When p-type conduction in InIrSe3 (space group #148) is calculated with r²SCAN with spin–orbit coupling (remark: The undoped crystal's own electrons and holes change the coefficient by 10 μV/K or more up to 10¹⁸ per cm³ at 300 K, up to 10²⁰ at 600 K and up to 10²⁰ at 900 K, and the second set's often at heavier doping and lower temperature too. Those values, of which some even have their sign reversed, hang on the gap, and on giving electrons and holes the same relaxation time. r2SCAN usually makes a gap too narrow. HSE06 gives these bands a gap of 0.73 eV), the Seebeck coefficient at 600 K and a carrier concentration of 1e+18 cm⁻³ is -140 μV K⁻¹, the Seebeck coefficient at 600 K and a carrier concentration of 1e+19 cm⁻³ is 134 μV K⁻¹, the Seebeck coefficient at 600 K and a carrier concentration of 1e+20 cm⁻³ is 352 μV K⁻¹ and the Seebeck coefficient at 600 K and a carrier concentration of 1e+21 cm⁻³ is 163 μV K⁻¹.

We ran r²SCAN with spin–orbit coupling on holes in MgZnSe2 (space group P-4m2) and found that its Seebeck coefficient at 600 K and a carrier concentration of 1e+18 cm⁻³ is 655 μV K⁻¹, its Seebeck coefficient at 600 K and a carrier concentration of 1e+19 cm⁻³ is 458 μV K⁻¹, its Seebeck coefficient at 600 K and a carrier concentration of 1e+20 cm⁻³ is 266 μV K⁻¹ and its Seebeck coefficient at 600 K and a carrier concentration of 1e+21 cm⁻³ is 114 μV K⁻¹.

We ran HSE06 with spin–orbit coupling on conduction electrons in W2SeS3 (space group #6) and found that its Seebeck coefficient at 600 K and a carrier concentration of 1e+18 cm⁻³ is -621 μV K⁻¹, its Seebeck coefficient at 600 K and a carrier concentration of 1e+19 cm⁻³ is -424 μV K⁻¹, its Seebeck coefficient at 600 K and a carrier concentration of 1e+20 cm⁻³ is -240 μV K⁻¹ and its Seebeck coefficient at 600 K and a carrier concentration of 1e+21 cm⁻³ is -114 μV K⁻¹.

We ran HSE06 with spin–orbit coupling on conduction electrons in barium disulfide (space group #15) and found that its Seebeck coefficient at 600 K and a carrier concentration of 1e+18 cm⁻³ is -741 μV K⁻¹, its Seebeck coefficient at 600 K and a carrier concentration of 1e+19 cm⁻³ is -542 μV K⁻¹, its Seebeck coefficient at 600 K and a carrier concentration of 1e+20 cm⁻³ is -344 μV K⁻¹ and its Seebeck coefficient at 600 K and a carrier concentration of 1e+21 cm⁻³ is -144 μV K⁻¹.